LAK on r2SCAN geometries gives an O atom (bonded to 3 Ga; 2.92 Å from the defect) at interstitial H (charge -1; as H on metal; nearest metals Ga at 1.7 Å, In at 2.0 Å, Ga at 3.1 Å, Ga at 3.2 Å and Ga at 3.2 Å) in amorphous indium gallium oxide with an atomic In:Ga ratio of 1:5 (remark: such values missed their lab check; a learned potential made the glass; usually not the lowest form at this charge; includes a lasting rearrangement of the glass) an oxygen-17 quadrupolar coupling C_Q of 4.22 MHz.
DD-r2SCAN gives the (Pd_Si + Hᵢ) complex in diamond cubic silicon (net spin 1 μB at charge 0 and 0 μB at charge -1) (remark: the spin is unsure; other motions may carry the capture; one vibration describes it poorly; such barriers missed their lab check, and real ones can be far lower) a Marcus hole-capture barrier, q = -1 of 0.59 eV.
PBE0-D3(BJ)/SMD//B3LYP-D4 with no outer waters gives the aqueous conversion of [Fe(NO2)(H2O)5]²⁺ (pentagonal bipyramidal, sextet, ligand bound by 2 O) to [Fe(NO2)(H2O)5]²⁺ (octahedral, sextet, ligand bound by 1 N) (ligand, in any protonation state: nitrite) (remark: not checked against measurements) a standard-state Gibbs free energy change (25 °C) of 4.7 kJ/mol.
r2SCAN+rVV10 gives monoclinic (P21/c) Hf0.5Zr0.5O2 with Sc on 6.25% of the cation sites and compensating vacancies on 1.56% of the O sites (clamped to the polar phase's (001) plane at -3% biaxial strain, in its own lowest orientation, one quasi-random Hf15Zr15Sc2O63 cell) a volumetric mass density of 8.027 g/cm³ and an effective polar phonon wavenumber of 374 1/cm.
transition-state theory on rev-vdW-DF2//r2SCAN+rVV10 predicts that the reaction O-H* + Hf(NMe2)4 → O-Hf(NMe2)3* + HNMe2 (with further changes of bonds; Hf(NMe2)4 = tetrakis(dimethylamido)hafnium) on amorphous Si2N2O with 1.7 NH2, 3.4 OH and 3.4 NH per nm² (1.18 nm² cell, gas at 10 Pa) (remark: this method missed its lab check on sticking probabilities; its edge-sharing tetrahedra may be unusually reactive; one patch of a glass that a learned potential made; the slab has a lower form; with estimated vibrations) has a log10 of the reactive sticking coefficient at 250 °C of -4.5.
transition-state theory on ωB97M-V//r2SCAN+rVV10 gives the reaction O-[C3H9Si]* + Ru(EtCp)2 → O-Ru(EtCp)* + [C3H9Si]EtCp (Ru(EtCp)2 = bis(ethylcyclopentadienyl)ruthenium) at a full inhibitor layer of (dimethylamino)trimethylsilane (bound by SiMe3(NMe2) + H* → SiC3H9* + C2H7N; 2.5 per nm²), less one molecule per cell, on amorphous HfO2 with 6.7 OH per nm² (1.19 nm² cell, gas at 10 Pa) (remark: not checked against measurements; a higher saddle may lie on the way; an unconfirmed saddle; one patch of a glass that a learned potential made; with estimated vibrations) a log10 of the net rate per site in s⁻¹ at 150 °C, ignoring competing reactions of -45.7, a log10 of the net rate per site in s⁻¹ at 250 °C, ignoring competing reactions of -37.2 and a log10 of the net rate per site in s⁻¹ at 350 °C, ignoring competing reactions of -31.6.
harmonic transition-state theory on RPBE//rev-vdW-DF2 gives the reaction Ni(Cp)* → Ni(cyclo[CCHCHCHCH])* + H* on Ni-terminated δ-Ni2Si(100) (axes b < a < c) a log10(k_f/s⁻¹) at 200 °C of 4.2, a log10(k_f/s⁻¹) at 300 °C of 5.7, a log10(k_f/s⁻¹) at 400 °C of 6.8 and a log10 of the site-normalized backward rate constant in s⁻¹ at unit coverages, 300 °C of 10.5.
binary-encounter-Bethe (BEB) theory on Hartree-Fock orbitals with an ωB97M-V threshold predicts that gaseous SiH3Cl (name: chlorosilane) (remark: not checked against measurements) has a total ionisation cross section σ_ion for 100 eV electrons of 7.04 Å², a total ionisation cross section σ_ion for 200 eV electrons of 5.31 Å², a total ionisation cross section σ_ion for 500 eV electrons of 2.99 Å² and a total ionisation cross section σ_ion for 1000 eV electrons of 1.78 Å².
r2SCAN with semicore states gives a Zn atom (bonded to 4 O at 1.92 to 1.98 Å) in amorphous 2:2:1 indium-gallium-zinc oxide (defect-free, quenched sample 1) (remark: such values missed their lab check; a learned potential made the glass) an electric quadrupole interaction constant C_Q(⁶⁷Zn) of 14.8 MHz.
HSE06 + transition-state theory with r2SCAN prefactors predicts that an O vacancy in amorphous In-Zn oxide (In:Zn = 2:1) (168-atom sample no. 4) (remark: a learned potential made the glass; not checked against measurements) has a log10 D (cm²/s) at 100 °C, q = +2 of -16.6, a log10 D (cm²/s) at 200 °C, q = +2 of -13.3, a log10 D (cm²/s) at 300 °C, q = +2 of -11.2 and a log10 D (cm²/s) at 400 °C, q = +2 of -9.7.
LAK predicts that La₂C₃ (lanthanum sesquicarbide) [I-43d, cubic] (r2SCAN structure) has an average Fermi velocity of 1.71 ×10⁵ m/s.
r2SCAN meta-GGA gives off-center substitutional Cl at the Os site in Os₂Al₃ [I4/mmm, tetragonal] a ΔV_rel, 245-site supercell of 11.2 Å^3, a distance from the point-defect atom to the closest aluminum atom of 2.32 Å, a Δr(Cl), displacement of the defect atom from the site centre of 0.68 Å and a Bader charge of the Cl defect atom of -1.18 e.
non-spin-polarized r2SCAN+rVV10//rev-vdW-DF2 in VASP gives the reaction Rh(CH3CH(CH2)CH3)Cl2* → RhCl2* + CH3CH(CH2)CH3* on RhAl(110) (remark: the same calculation in rev-vdW-DF2 missed its lab check; these minima needn't be the lowest) a forward activation energy from the local minimum immediately preceding the transition state of 0.800 eV and an E_a,rev from the local minimum directly following the TS of 1.040 eV.
RPBE//rev-vdW-DF2 gives CH₃OH(ads) → CH₃O(ads) + H(ads) on the Ir(111) surface an activation barrier relative to the adsorbed reactant of 0.81 eV and an E_a,app (from the gas-phase reactant) of 0.77 eV.
r2SCAN-D4//ωB97X-D3(BJ) gives the process e⁻ + RhCl(PF₃)₂ → RhCl(PF₃) + PF₃⁻ (dissociative attachment, gas phase) (remark: not checked against measurements; a ground state's spin is unsure) a 0 K thermochemical threshold energy of 2.42 eV.
r2SCAN+rVV10//rev-vdW-DF2 predicts that Rh(C2H4)2Cp adsorbed on Si-terminated MnP-type RhSi(011) (axes b < a < c) (remark: the same calculation in rev-vdW-DF2 missed its lab check on binding energies) has a ΔG_ads (harmonic approximation, 200 °C, 10 Pa) of 0.30 eV, a ΔG_ads (harmonic approximation, 300 °C, 10 Pa) of 0.58 eV and a ΔG_ads (harmonic approximation, 400 °C, 10 Pa) of 0.86 eV.